Simulation summary

According to r2SCAN+rVV10, adsorbed NbCl5 on the Si0.5Ge0.5(100)-2×1 surface with singly H-terminated dimers (one H per dimer atom) (molecular adsorption, coverage 0.82 nm⁻²) (remark: one random arrangement of the alloy) has a shortest Nb_ads–H_surf bond distance of 2.01 Å and a largest-magnitude change in Nb-Cl bond length on adsorption (signed) of 0.062 Å.